DFT results

Crystal & Space group & Case & Functional & Remark & Result \\
\hline
TbH2 & Fm-3m & -2.25% biaxial strain in the (111) plane & LAK & not the ground state & magnetic moment per atom 2.1 Bohr magnetons per atom \\
HfTaO4 & I4_1/a & - & MACE-MPA-0 (machine-learned potential) & - & ΔEf -3.1 eV per atom \\
CsCl-type ruthenium monosilicide & Pm-3m & strained +3.6% in shear between [001] and [110] & DFT (PBE) & - & lowest optical-branch frequency at the BZ center (negative for an imaginary mode) 179.9 cm⁻¹ \\
SnSSe & P3m1 & P3m1 atomic arrangement with 20% mixed pairs & r2SCAN+D3(BJ) & - & theoretical density 5.170 g/cm³; nearest-neighbor distance averaged over all atoms 2.632 Å; lattice parameter along the a axis 3.743 Å; c-axis length 30.41 Å \\
AlGaSbAs & Cm & - & LAK & - & hole effective mass mh* harmonically averaged over directions 0.174 m_0 \\
A15 Nb3Ir & - & (001) in-plane biaxial strain of +2.4% & r2SCAN meta-GGA & doubtful: the k-mesh, or the interpolation on it, may be too coarse & electronic density of states near the Fermi level (within about 0.2 eV) 0.583 states/eV per atom \\
PbMgSeTe & P3m1 & - & DFT (PBE) & - & lowest optical-branch frequency at the BZ center (negative for an imaginary mode) 30.11 cm⁻¹; ε∞ (isotropic average) 6.851; long-wavelength index of refraction (isotropic average) 2.617 \\
CoNiSi2 & Pmm2 & - & DFT (PBEsol) & - & electronic density of states near the Fermi level (within about 0.2 eV) 0.410 states/eV per atom; mean magnitude of the group velocity on the Fermi surface 3.640 10⁵ m/s; DOS spin polarization near EF -24.40 %; maximum site-projected spin moment 0.284 μB \\
Ge2BiInS5 & P3m1 & - & r2SCAN+rVV10 & - & bulk elastic modulus 39 GPa \\
BaSrTi2O6 (BST50) & Pmm2 & - & rigid-ion Morse (force field) & doubtful & volume per atom 12 Å³ per atom \\
Al8Te3Se3S2 & Pm & - & r2SCAN+D3(BJ) & doubtful & c-axis length 16.72 Å \\
Ir2Cu3Al3 & P-6m2 & external pressure of 4 GPa & DFT (PBE) & - & electronic density of states near the Fermi level (within about 0.2 eV) 0.405 states/eV per atom \\
PdNi3Si4 & Pm & uniaxial strain ε = -1% along [001] & GFN1-xTB (tight binding) & doubtful: it relaxed to a cell whose proportions differ from the given one's by over 8% & strain energy per atom 0.278 meV/atom; σ (uniaxial, tension positive) -0.752 GPa \\
VSnS3Se & P3m1 & +1.2% shear strain between [11-20] and [1-100] & PBE+D3(BJ) & doubtful: the average over energy may be far from the value at the Fermi level itself, and can even change the other way & electronic density of states near the Fermi level (within about 0.2 eV) 0.259 states/eV per atom \\
WMo2ReS8 & Pmm2 & uniaxial strain ε = +2.4% along [010] & rev-vdW-DF2 & - & electronic density of states near the Fermi level (within about 0.4 eV) 0.235 states/eV per atom; strain energy per atom 1.102 meV/atom; σ (uniaxial, tension positive) 0.984 GPa \\
ordered MgS0.8Se0.2 & I-4m2 & - & DFT (PBEsol) & - & theoretical density 2.352 g/cm³; nearest-neighbor distance averaged over all atoms 2.461 Å; lattice parameter along the a axis 4.038 Å; c-axis length 28.47 Å; Mg-site bond length averaged over the 4 nearest neighbours 2.471 Å \\